Simulation summary

Within ωB97X-D3(BJ), the gas-phase silylation Ru(C2H5)Cp(CO)2 + SiH2Cl2 → Ru(SiHCl2)Cp(CO)2 + C2H6 is found to have a length of the reacting Ru–C bond in the first reactant of 2.13 Å, a Mayer bond order of the reacting Ru-C bond in the first reactant of 0.91, a Hirshfeld charge q_Ru in reactant 1 of 0.33 e, a H–Si bond length (reacting bond, second reactant) of 1.47 Å and a Mayer's bond order for the reacting hydrogen-silicon bond in the second-listed reactant of 0.94.
the transition state of the gas-phase reaction Ru(cyclo[CHCHCHCHN])(EtCp) + Si(OH)3(Si(OH)3) → Ru(cyclo[CHCHCHCHN])(Si(OH)3) + Si(OH)3(cyclo[C(CH2CH3)CHCHCHCH]) (singlet path, step 2 of 2; second reactant: a molecular model of an oxygen vacancy, which is an Si-Si bond; surface modeled: silica) was studied in ωB97X-D3(BJ), where its Ru–C distance (bond broken in the reaction) equals 2.01 Å, its Ru-C MBO (bond broken on reaction) equals 1.47, its interatomic distance for the Si–Si bond that undergoes cleavage equals 3.89 Å, its Mayer BO for the Si-Si bond that undergoes cleavage equals 0.00, its separation of the ruthenium and silicon atoms between which the reaction forms a bond equals 2.32 Å and its Ru-Si Mayer bond order (bond formed by the reaction) equals 0.92.